{"formula": "non-crystalline In–Ga–Zn oxide with [In]:[Ga]:[Zn] = 3:1:1", "case": "O atom (bonded to 1 In, 1 Ga and 2 Zn at 1.92 to 2.17 Å), defect-free, quenched sample 2", "xc": "r²SCAN", "remark": "such values missed their lab check; a learned potential made the glass", "C_Q(¹⁷O) [MHz]": -2.32, "quadrupolar asymmetry": 0.79}
{"formula": "InGaZnO₄ in the amorphous state", "case": "O atom (bonded to 1 In, 1 Ga and 1 Zn; 3.92 Å from the defect) at an O vacancy holding one H (charge +1; as H on metal; the missing O was bonded to 2 Ga and 1 Zn; nearest metals Zn at 2.2 Å, Ga at 2.2 Å, Ga at 2.4 Å, Zn at 2.8 Å and Ga at 3.2 Å)", "xc": "HSE06 on r2SCAN geometries", "remark": "such values missed their lab check; a learned potential made the glass", "C_Q(¹⁷O) [MHz]": 3.54}
{"formula": "non-crystalline In–Ga–Zn oxide with [In]:[Ga]:[Zn] = 1:1:2", "case": "O atom (bonded to 1 In, 1 Ga and 1 Zn; 3.66 Å from the defect) at interstitial H (charge +1; as a hydroxyl; nearest metals Ga at 2.4 Å, Zn at 2.5 Å, Ga at 3.2 Å, In at 3.3 Å and In at 3.6 Å)", "xc": "LAK on r2SCAN geometries", "remark": "such values missed their lab check; a learned potential made the glass", "C_Q(¹⁷O) [MHz]": 3.86}
{"formula": "amorphous In-Ga-Zn oxide (In:Ga:Zn = 2:1:1)", "case": "O atom (bonded to 3 In at 2.09 to 2.14 Å), defect-free, quenched sample 3", "xc": "HSE06 on r2SCAN geometries", "remark": "such values missed their lab check; a learned potential made the glass", "C_Q(¹⁷O) [MHz]": 3.79}
{"formula": "non-crystalline In–Ga–Zn oxide with [In]:[Ga]:[Zn] = 1:3:2", "case": "O atom (bonded to 1 In and 3 Zn at 1.94 to 2.14 Å), defect-free, quenched sample 2", "xc": "HSE06 on r2SCAN geometries", "remark": "such values missed their lab check; a learned potential made the glass", "C_Q(¹⁷O) [MHz]": -2.85}
{"formula": "non-crystalline In–Ga–Zn oxide with [In]:[Ga]:[Zn] = 10:1:1", "case": "O atom (bonded to 3 In and 1 Ga; 3.54 Å from the defect) at an O vacancy holding two H (charge +2; as one H on metal and a hydroxyl; the missing O was bonded to 4 In; nearest metals In at 2.1 Å, In at 2.2 Å, In at 2.3 Å, In at 2.3 Å and In at 3.4 Å)", "xc": "LAK on r2SCAN geometries", "remark": "such values missed their lab check; a learned potential made the glass", "C_Q(¹⁷O) [MHz]": 2.41}
{"formula": "amorphous In-Ga-Zn oxide (In:Ga:Zn = 3:2:1)", "case": "O atom (bonded to 2 In and 2 Ga; 3.98 Å from the defect) at an O vacancy holding one H (charge -1; as H on metal; the missing O was bonded to 3 In and 1 Ga; nearest metals Ga at 1.6 Å, In at 1.7 Å, In at 2.3 Å, In at 2.5 Å and Ga at 3.7 Å)", "xc": "r²SCAN", "remark": "such values missed their lab check; a learned potential made the glass; it may ionize in a larger cell; metals trap two of the electrons, and in HSE06 such forms are almost never as stable as charge +1", "C_Q(¹⁷O) [MHz]": 2.72, "quadrupolar asymmetry": 0.53}
{"formula": "non-crystalline In–Ga–Zn oxide with [In]:[Ga]:[Zn] = 5:1:3", "case": "O atom (bonded to 3 In; to 3 In and 1 Ga without the defect; 3.00 Å from the defect) at an O vacancy holding two H (charge 0; as two H on metals; the missing O was bonded to 3 In and 1 Zn; nearest metals In at 1.9 Å, In at 2.5 Å, In at 2.5 Å, Zn at 2.6 Å and In at 3.6 Å)", "xc": "HSE06 on r2SCAN geometries", "remark": "such values missed their lab check; a learned potential made the glass", "C_Q(¹⁷O) [MHz]": 3.28}
{"formula": "indium zinc oxide (amorphous, 1 In per 3 Zn)", "case": "O atom (bonded to 3 In and 1 Zn; 2.47 Å from the defect) at interstitial H (charge -1; as a hydroxyl; nearest metals Zn at 2.4 Å, In at 2.5 Å, Zn at 2.6 Å, In at 2.6 Å and Zn at 2.8 Å)", "xc": "HSE06 on r2SCAN geometries", "remark": "such values missed their lab check; a learned potential made the glass; metals trap two of the electrons, and in HSE06 such forms are almost never as stable as charge +1; includes a lasting rearrangement of the glass", "C_Q(¹⁷O) [MHz]": 1.31}
{"formula": "amorphous In-Zn oxide (In:Zn = 2:1)", "case": "O atom (bonded to 3 In and 1 Zn at 1.99 to 2.17 Å), defect-free, quenched sample 1", "xc": "r2SCAN with semicore states", "remark": "such values missed their lab check; a learned potential made the glass", "C_Q(¹⁷O) [MHz]": 1.29}
{"formula": "non-crystalline In–Ga–Zn oxide with [In]:[Ga]:[Zn] = 4:1:1", "case": "O atom (bonded to 3 In and 1 Zn; 3.77 Å from the defect) at an O vacancy (charge 0; the missing O was bonded to 2 In, 1 Ga and 1 Zn; nearest metals Ga at 1.3 Å, In at 2.0 Å, In at 2.4 Å, Zn at 2.5 Å and In at 3.5 Å)", "xc": "LAK on r2SCAN geometries", "remark": "such values missed their lab check; a learned potential made the glass", "C_Q(¹⁷O) [MHz]": 2.87}
{"formula": "non-crystalline In–Ga–Zn oxide with [In]:[Ga]:[Zn] = 3:1:2", "case": "O atom (bonded to 3 In and 1 Zn; 3.77 Å from the defect) at an O vacancy holding two H (charge +2; as one H on metal and a hydroxyl; the missing O was bonded to 2 In and 1 Ga; nearest metals Ga at 1.8 Å, In at 2.2 Å, In at 2.4 Å, Ga at 3.4 Å and Zn at 3.5 Å)", "xc": "HSE06 on r2SCAN geometries", "remark": "such values missed their lab check; a learned potential made the glass; the sign means little, as η is near 1", "C_Q(¹⁷O) [MHz]": 3.04}
{"formula": "non-crystalline In–Ga–Zn oxide with [In]:[Ga]:[Zn] = 2:2:1", "case": "O atom (bonded to 3 In and 1 Zn at 1.95 to 2.24 Å), defect-free, quenched sample 3", "xc": "LAK on r2SCAN geometries", "remark": "such values missed their lab check; a learned potential made the glass", "C_Q(¹⁷O) [MHz]": -1.82}
{"formula": "amorphous In-Ga-Zn oxide (In:Ga:Zn = 4:2:3)", "case": "O atom (bonded to 3 In and 1 Zn; 2.78 Å from the defect) at an O vacancy (charge 0; the missing O was bonded to 2 In and 1 Ga; nearest metals Ga at 1.6 Å, In at 1.8 Å, In at 1.9 Å, In at 3.1 Å and Ga at 3.3 Å)", "xc": "LAK on r2SCAN geometries", "remark": "such values missed their lab check; a learned potential made the glass", "C_Q(¹⁷O) [MHz]": -2.22}
{"formula": "gallium zinc oxide (amorphous, 1 Ga per 1 Zn)", "case": "O atom (bonded to 2 Ga and 1 Zn; 3.05 Å from the defect) at an O vacancy (charge +2; the missing O was bonded to 1 Ga and 2 Zn; nearest metals Ga at 1.8 Å, Zn at 2.1 Å, Zn at 2.2 Å, Ga at 3.2 Å and Zn at 3.5 Å)", "xc": "r²SCAN", "remark": "such values missed their lab check; a learned potential made the glass", "C_Q(¹⁷O) [MHz]": 5.36, "quadrupolar asymmetry": 0.14}
{"formula": "indium gallium oxide (amorphous, 1 In per 1 Ga)", "case": "O atom (bonded to 1 In and 2 Ga at 1.85 to 2.05 Å), defect-free, quenched sample 1", "xc": "r2SCAN with semicore states", "remark": "such values missed their lab check; a learned potential made the glass", "C_Q(¹⁷O) [MHz]": 5.75}
{"formula": "indium zinc oxide (amorphous, 5 In per 1 Zn)", "case": "O atom (bonded to 4 In; 3.11 Å from the defect) at an O vacancy (charge +2; the missing O was bonded to 3 In and 1 Zn; nearest metals Zn at 2.5 Å, In at 2.6 Å, In at 2.7 Å, In at 2.7 Å and In at 3.0 Å)", "xc": "LAK on r2SCAN geometries", "remark": "such values missed their lab check; a learned potential made the glass", "C_Q(¹⁷O) [MHz]": 1.30}
{"formula": "non-crystalline In–Ga–Zn oxide with [In]:[Ga]:[Zn] = 1:3:6", "case": "O atom (bonded to 1 Ga and 2 Zn; 3.16 Å from the defect) at an O vacancy (charge 0; the missing O was bonded to 1 In, 2 Ga and 1 Zn; nearest metals Ga at 1.7 Å, Ga at 1.7 Å, Zn at 1.8 Å, In at 2.7 Å and Ga at 3.2 Å)", "xc": "HSE06 on r2SCAN geometries", "remark": "such values missed their lab check; a learned potential made the glass", "C_Q(¹⁷O) [MHz]": 5.57}
{"formula": "amorphous In-Ga oxide (In:Ga = 1:5)", "case": "O atom (bonded to 3 Ga; 3.62 Å from the defect) at an O vacancy holding one H (charge -1; as H on metal; the missing O was bonded to 3 Ga; nearest metals Ga at 1.9 Å, Ga at 2.0 Å, Ga at 2.6 Å, Ga at 3.2 Å and Ga at 3.4 Å)", "xc": "HSE06 on r2SCAN geometries", "remark": "such values missed their lab check; a learned potential made the glass; metals trap two of the electrons, and in HSE06 such forms are almost never as stable as charge +1", "C_Q(¹⁷O) [MHz]": 6.47}